Computed values

* As substituting for Si at the Σ13 (510)[001] symmetric tilt grain boundary in diamond-cubic Si, charge 0, one solute atom per 1.51 nm²: HSE06 hybrid DFT (remark: not checked against measurements; a carrier is delocalized, so it depends on the cell's size) segregation energy from a substitutional site in bulk Si (negative if bound) (most stable site) -0.26 eV